{"formula": "EuYbSi4N7", "sg": "P63mc", "xc": "r2SCAN", "electrons per atom (filled shells, Eu 5d)": 0.9, "band centre from the Fermi level (filled shells, Eu 5d) [eV]": -3.78, "electrons per atom (filled shells, Eu 4f)": 6.8, "band centre from the Fermi level (filled shells, Eu 4f) [eV]": -0.28, "electrons per atom (filled shells, Yb 5d)": 1.3, "band centre from the Fermi level (filled shells, Yb 5d) [eV]": -4.66}
{"formula": "Fe₃Se₄S₂", "sg": "Pm, #6", "xc": "r2SCAN", "mean Bader charge (Fe) [e]": 0.69, "mean Bader charge (Se) [e]": -0.26, "mean Bader charge (S) [e]": -0.51}